First-principles data

- TiSnS₄(001) surface (P2₁/c), thickness t = 6.1 Å: HSE06 (remark: doubtful: the cells may differ in a second way, such as a distortion that only some of them made, so their differences needn't come from the stated change) calculated VBM–CBM gap 1.84 eV
- Sc₅ZrAu₄(110) surface (P4/mmm), thickness t = 7.0 Å: HISS DOS within ~0.2 eV of EF 0.635 states/eV per atom
- HfAg₃S₄ (P4̄3m), substitutional Sc impurity at the Hf site, 1 out of 4: HISS DOS within ~0.4 eV of EF 0.630 states/eV per atom
- Zn₂SeTe (Pmm2), substitutional As impurity at the Te site (site 2 of 2), As doping level: 16.7%: MGGAC calculated maximum bandgap in the neighbourhood of the Fermi energy 1.788 eV, calculated E_gap (HOMO-LUMO) 0.000 eV [measured: undoped ZnSe0.5Te0.5 (alloy, F-43m): band gap = 2.12 eV]
- MgPb2Sn3Te6 (C2/m): HSE06 (remark: doubtful: it includes the strain energy of another functional's geometry) E_form -0.43 eV atom⁻¹
- ScSbS₃ (P2₁/m): rVV10 VRH shear modulus G 18.23 GPa, isotropic Young's modulus in the Voigt–Reuss–Hill (VRH) scheme 47.15 GPa, polycrystalline Poisson's ratio ν (Hill average) 0.293
- NbSn₂S₄Se₂ (C2/m), neutral S-site vacancy (next to 3 Sn), 27 atoms/cell: rev-vdW-DF2 DOS within ~0.4 eV of EF 0.291 states/eV per atom
- Ti2Cr2C3 (C2/m): PBEsol DOS within ~0.2 eV of EF 0.660 states/eV per atom, VRH shear modulus G 135.2 GPa, isotropic Young's modulus in the Voigt–Reuss–Hill (VRH) scheme 337.6 GPa, polycrystalline Poisson's ratio ν (Hill average) 0.249, polycrystalline P-wave velocity 8.576 km/s, isotropic aggregate VS 4.959 km/s
- SrAu₃Si₂ (C2/m): PET-OMat-S (machine-learned potential) E_form -0.42 eV atom⁻¹
- SrAl₂S₄ (Cccm), neutral Al-site vacancy, 28-atom cell, chemical potentials of the pure elements: PBEsol formation energy 5.36 eV
- Au₅In₈Sb₂ (Cm), neutral In-site vacancy (site 4 of 8), 45-atom cell, chemical potentials of the pure elements: PBEsol formation energy 0.23 eV
- LaIr₄B₄ (P4₂/n), neutral H interstitial, 36-atom cell, chemical potentials of the pure elements: HSE06 (remark: doubtful: it includes the strain energy of another functional's geometry) formation energy 0.68 eV
- Sc₂NiAg(110) surface (P4/mmm), thickness t = 4.5 Å: r2SCAN work function Φ 3.28 eV
- RuNiAl₁₂ (Amm2): HSEsol DOS within ~0.4 eV of EF 0.337 states/eV per atom
- Ta₂Mn(001) surface (I4/mmm), thickness t = 4.8 Å: PBEsol surface energy σ 3.31 J/m^2
- ZrNiSi (P6₃mc): HSE06 calculated VBM–CBM gap 0.00 eV